At the PBEsol ΔSCF on r2SCAN+rVV10 geometries level, a surface Co atom (bonded to H and 9 Co; level with the adsorbate-free surface's top heavy atom; one of 2 alike) beside reacted SiH4 (split into SiH3 (on Co) and H (on Co)) on bare Co(0001) slab (surface coverage 1.19 nm⁻²) (remark: its lab check passed, but had no case like this; other products may be lower; about the mean of a spin-split line) shows a cobalt 2p3/2 core-electron binding energy shift (ΔCEBE) from the same level in the substrate of -0.16 eV.